Crystal; Space group; System; Method; Result
Pd2PtZr; P4/mmm; -; PBEsol; "⟨ρλ⟩ (orientational average) 44.97 10⁻¹⁶ Ω m²; product of resistivity and electron mean free path in the ab plane 42.15 10⁻¹⁶ Ω m²; ρ × λ parallel to the c axis 51.92 10⁻¹⁶ Ω m²; ν_H 0.302; aggregate compressional wave velocity V_P 5.116 km/s; S-wave velocity of the polycrystalline material 2.724 km/s"
Sc2AsSe; P4/mmm; -; PBEsol; "⟨ρλ⟩ (orientational average) 15.22 10⁻¹⁶ Ω m²; product of resistivity and electron mean free path in the ab plane 15.28 10⁻¹⁶ Ω m²; ρ × λ parallel to the c axis 15.10 10⁻¹⁶ Ω m²; ν_H 0.239; aggregate compressional wave velocity V_P 5.774 km/s; S-wave velocity of the polycrystalline material 3.381 km/s"
ZnTaTiC; R3m; -; PBEsol; "⟨ρλ⟩ (orientational average) 11.27 10⁻¹⁶ Ω m²; product of resistivity and electron mean free path in the ab plane 11.11 10⁻¹⁶ Ω m²; ρ × λ parallel to the c axis 11.61 10⁻¹⁶ Ω m²; ν_H 0.268; aggregate compressional wave velocity V_P 5.476 km/s; S-wave velocity of the polycrystalline material 3.083 km/s"
ZnNiSb2; P-3m1; -; PBEsol; "⟨ρλ⟩ (orientational average) 14.26 10⁻¹⁶ Ω m²; product of resistivity and electron mean free path in the ab plane 13.35 10⁻¹⁶ Ω m²; ρ × λ parallel to the c axis 16.50 10⁻¹⁶ Ω m²; ν_H 0.307; aggregate compressional wave velocity V_P 4.248 km/s; S-wave velocity of the polycrystalline material 2.243 km/s"
GaInZrTi; P4mm; -; PBEsol; "⟨ρλ⟩ (orientational average) 13.09 10⁻¹⁶ Ω m²; product of resistivity and electron mean free path in the ab plane 9.955 10⁻¹⁶ Ω m²; ρ × λ parallel to the c axis 35.44 10⁻¹⁶ Ω m²; ν_H 0.273; aggregate compressional wave velocity V_P 5.112 km/s; S-wave velocity of the polycrystalline material 2.856 km/s"
SnInCu; P4/nmm; -; PBEsol; "⟨ρλ⟩ (orientational average) 10.08 10⁻¹⁶ Ω m²; product of resistivity and electron mean free path in the ab plane 9.737 10⁻¹⁶ Ω m²; ρ × λ parallel to the c axis 10.83 10⁻¹⁶ Ω m²; ν_H 0.336; aggregate compressional wave velocity V_P 3.681 km/s; S-wave velocity of the polycrystalline material 1.829 km/s"
SnAuNiPd; I-4m2; -; PBEsol; "⟨ρλ⟩ (orientational average) 8.149 10⁻¹⁶ Ω m²; product of resistivity and electron mean free path in the ab plane 8.393 10⁻¹⁶ Ω m²; ρ × λ parallel to the c axis 7.701 10⁻¹⁶ Ω m²; ν_H 0.437; aggregate compressional wave velocity V_P 3.918 km/s; S-wave velocity of the polycrystalline material 1.309 km/s"
MgSc2Zr; P4mm; -; PBEsol; "⟨ρλ⟩ (orientational average) 17.14 10⁻¹⁶ Ω m²; product of resistivity and electron mean free path in the ab plane 13.22 10⁻¹⁶ Ω m²; ρ × λ parallel to the c axis 42.15 10⁻¹⁶ Ω m²; ν_H 0.271; aggregate compressional wave velocity V_P 5.266 km/s; S-wave velocity of the polycrystalline material 2.952 km/s"
Al2CuCo; P4/mmm; -; PBEsol; "⟨ρλ⟩ (orientational average) 8.910 10⁻¹⁶ Ω m²; product of resistivity and electron mean free path in the ab plane 7.721 10⁻¹⁶ Ω m²; ρ × λ parallel to the c axis 12.88 10⁻¹⁶ Ω m²; ν_H 0.309; aggregate compressional wave velocity V_P 6.502 km/s; S-wave velocity of the polycrystalline material 3.417 km/s"
ScRuZn2; I4/mmm; -; PBEsol; "⟨ρλ⟩ (orientational average) 12.53 10⁻¹⁶ Ω m²; product of resistivity and electron mean free path in the ab plane 11.69 10⁻¹⁶ Ω m²; ρ × λ parallel to the c axis 14.62 10⁻¹⁶ Ω m²; ν_H 0.336"
AuV; P4/nmm; lattice parameters set to TiAu values; r²SCAN; "⟨ρλ⟩ (orientational average) 12.24 10⁻¹⁶ Ω m²; product of resistivity and electron mean free path in the ab plane 10.33 10⁻¹⁶ Ω m²; ρ × λ parallel to the c axis 19.44 10⁻¹⁶ Ω m²"
Ga2ZnLa; P4/mmm; -; PBEsol; "⟨ρλ⟩ (orientational average) 15.07 10⁻¹⁶ Ω m²; product of resistivity and electron mean free path in the ab plane 14.85 10⁻¹⁶ Ω m²; ρ × λ parallel to the c axis 15.51 10⁻¹⁶ Ω m²; ν_H 0.248; aggregate compressional wave velocity V_P 4.180 km/s; S-wave velocity of the polycrystalline material 2.420 km/s"
PdY2Te; R3m; -; PBEsol; "⟨ρλ⟩ (orientational average) 40.54 10⁻¹⁶ Ω m²; product of resistivity and electron mean free path in the ab plane 37.65 10⁻¹⁶ Ω m²; ρ × λ parallel to the c axis 47.90 10⁻¹⁶ Ω m²; ν_H 0.306; aggregate compressional wave velocity V_P 4.107 km/s; S-wave velocity of the polycrystalline material 2.173 km/s"
TaCuGa2; P4/mmm; -; PBEsol; "⟨ρλ⟩ (orientational average) 15.30 10⁻¹⁶ Ω m²; product of resistivity and electron mean free path in the ab plane 15.81 10⁻¹⁶ Ω m²; ρ × λ parallel to the c axis 14.39 10⁻¹⁶ Ω m²; ν_H 0.282; aggregate compressional wave velocity V_P 4.935 km/s; S-wave velocity of the polycrystalline material 2.718 km/s"
ZnCu2Ir; I4/mmm; -; PBEsol; "⟨ρλ⟩ (orientational average) 10.23 10⁻¹⁶ Ω m²; product of resistivity and electron mean free path in the ab plane 10.68 10⁻¹⁶ Ω m²; ρ × λ parallel to the c axis 9.441 10⁻¹⁶ Ω m²; ν_H 0.375; aggregate compressional wave velocity V_P 4.611 km/s; S-wave velocity of the polycrystalline material 2.064 km/s"
SnNiPtLa; R3m; -; PBEsol; "⟨ρλ⟩ (orientational average) 13.55 10⁻¹⁶ Ω m²; product of resistivity and electron mean free path in the ab plane 10.80 10⁻¹⁶ Ω m²; ρ × λ parallel to the c axis 27.53 10⁻¹⁶ Ω m²; ν_H 0.344; aggregate compressional wave velocity V_P 3.675 km/s; S-wave velocity of the polycrystalline material 1.793 km/s"
RuLaAs2; R-3m; -; PBEsol; "⟨ρλ⟩ (orientational average) 15.16 10⁻¹⁶ Ω m²; product of resistivity and electron mean free path in the ab plane 14.72 10⁻¹⁶ Ω m²; ρ × λ parallel to the c axis 16.14 10⁻¹⁶ Ω m²; ν_H 0.292; aggregate compressional wave velocity V_P 4.895 km/s; S-wave velocity of the polycrystalline material 2.654 km/s"
SnCuAg2; P4/mmm; -; PBEsol; "⟨ρλ⟩ (orientational average) 8.930 10⁻¹⁶ Ω m²; product of resistivity and electron mean free path in the ab plane 8.877 10⁻¹⁶ Ω m²; ρ × λ parallel to the c axis 9.037 10⁻¹⁶ Ω m²; ν_H 0.377; aggregate compressional wave velocity V_P 3.876 km/s; S-wave velocity of the polycrystalline material 1.722 km/s"
ZnCuIrZr; I-4m2; -; PBEsol; "⟨ρλ⟩ (orientational average) 19.06 10⁻¹⁶ Ω m²; product of resistivity and electron mean free path in the ab plane 18.95 10⁻¹⁶ Ω m²; ρ × λ parallel to the c axis 19.29 10⁻¹⁶ Ω m²; ν_H 0.398"
ZrSc2Al; P4/mmm; -; PBEsol; "⟨ρλ⟩ (orientational average) 12.81 10⁻¹⁶ Ω m²; product of resistivity and electron mean free path in the ab plane 11.36 10⁻¹⁶ Ω m²; ρ × λ parallel to the c axis 17.20 10⁻¹⁶ Ω m²; ν_H 0.255; aggregate compressional wave velocity V_P 5.796 km/s; S-wave velocity of the polycrystalline material 3.326 km/s"
SnCuY2; P4/mmm; -; PBEsol; "⟨ρλ⟩ (orientational average) 15.16 10⁻¹⁶ Ω m²; product of resistivity and electron mean free path in the ab plane 13.99 10⁻¹⁶ Ω m²; ρ × λ parallel to the c axis 18.20 10⁻¹⁶ Ω m²; ν_H 0.326; aggregate compressional wave velocity V_P 4.121 km/s; S-wave velocity of the polycrystalline material 2.095 km/s"
NiIrW2; P4/mmm; -; PBEsol; "⟨ρλ⟩ (orientational average) 9.562 10⁻¹⁶ Ω m²; product of resistivity and electron mean free path in the ab plane 8.514 10⁻¹⁶ Ω m²; ρ × λ parallel to the c axis 12.69 10⁻¹⁶ Ω m²; ν_H 0.295; aggregate compressional wave velocity V_P 5.338 km/s; S-wave velocity of the polycrystalline material 2.879 km/s"
Ag2MgSr; R-3m; -; PBEsol; "⟨ρλ⟩ (orientational average) 12.79 10⁻¹⁶ Ω m²; product of resistivity and electron mean free path in the ab plane 10.47 10⁻¹⁶ Ω m²; ρ × λ parallel to the c axis 22.90 10⁻¹⁶ Ω m²; ν_H 0.280; aggregate compressional wave velocity V_P 3.431 km/s; S-wave velocity of the polycrystalline material 1.896 km/s"
InMoHf2; P4/mmm; -; PBEsol; "⟨ρλ⟩ (orientational average) 14.54 10⁻¹⁶ Ω m²; product of resistivity and electron mean free path in the ab plane 13.50 10⁻¹⁶ Ω m²; ρ × λ parallel to the c axis 17.16 10⁻¹⁶ Ω m²; ν_H 0.307; aggregate compressional wave velocity V_P 4.189 km/s; S-wave velocity of the polycrystalline material 2.210 km/s"
BaMgAu2; R-3m; -; PBEsol; "⟨ρλ⟩ (orientational average) 15.05 10⁻¹⁶ Ω m²; product of resistivity and electron mean free path in the ab plane 12.82 10⁻¹⁶ Ω m²; ρ × λ parallel to the c axis 23.07 10⁻¹⁶ Ω m²; ν_H 0.300; aggregate compressional wave velocity V_P 2.965 km/s; S-wave velocity of the polycrystalline material 1.585 km/s"
SnIrRuTi; I-4m2; -; PBEsol; "⟨ρλ⟩ (orientational average) 15.47 10⁻¹⁶ Ω m²; product of resistivity and electron mean free path in the ab plane 79.52 10⁻¹⁶ Ω m²; ρ × λ parallel to the c axis 5.926 10⁻¹⁶ Ω m²; ν_H 0.314; aggregate compressional wave velocity V_P 5.397 km/s; S-wave velocity of the polycrystalline material 2.811 km/s"
TaTiZnGa; I-4m2; -; PBEsol; "⟨ρλ⟩ (orientational average) 11.18 10⁻¹⁶ Ω m²; product of resistivity and electron mean free path in the ab plane 9.090 10⁻¹⁶ Ω m²; ρ × λ parallel to the c axis 20.73 10⁻¹⁶ Ω m²; ν_H 0.300; aggregate compressional wave velocity V_P 4.984 km/s; S-wave velocity of the polycrystalline material 2.665 km/s"
CuRu2W; P4/mmm; -; PBEsol; "⟨ρλ⟩ (orientational average) 5.505 10⁻¹⁶ Ω m²; product of resistivity and electron mean free path in the ab plane 4.800 10⁻¹⁶ Ω m²; ρ × λ parallel to the c axis 7.798 10⁻¹⁶ Ω m²; ν_H 0.334; aggregate compressional wave velocity V_P 5.384 km/s; S-wave velocity of the polycrystalline material 2.687 km/s"
NiVTi2; P4/mmm; -; PBEsol; "⟨ρλ⟩ (orientational average) 7.003 10⁻¹⁶ Ω m²; product of resistivity and electron mean free path in the ab plane 6.059 10⁻¹⁶ Ω m²; ρ × λ parallel to the c axis 10.17 10⁻¹⁶ Ω m²; ν_H 0.366"
AlCuZr2; I4/mmm; -; PBEsol; "⟨ρλ⟩ (orientational average) 11.28 10⁻¹⁶ Ω m²; product of resistivity and electron mean free path in the ab plane 9.622 10⁻¹⁶ Ω m²; ρ × λ parallel to the c axis 17.21 10⁻¹⁶ Ω m²; ν_H 0.346; aggregate compressional wave velocity V_P 5.113 km/s; S-wave velocity of the polycrystalline material 2.479 km/s"
ZrPdIn2; P4/mmm; -; PBEsol; "⟨ρλ⟩ (orientational average) 14.68 10⁻¹⁶ Ω m²; product of resistivity and electron mean free path in the ab plane 14.59 10⁻¹⁶ Ω m²; ρ × λ parallel to the c axis 14.86 10⁻¹⁶ Ω m²; ν_H 0.325; aggregate compressional wave velocity V_P 4.432 km/s; S-wave velocity of the polycrystalline material 2.258 km/s"
SnMoTi2; P4/mmm; -; PBEsol; "⟨ρλ⟩ (orientational average) 16.59 10⁻¹⁶ Ω m²; product of resistivity and electron mean free path in the ab plane 19.38 10⁻¹⁶ Ω m²; ρ × λ parallel to the c axis 12.89 10⁻¹⁶ Ω m²; ν_H 0.314; aggregate compressional wave velocity V_P 5.565 km/s; S-wave velocity of the polycrystalline material 2.899 km/s"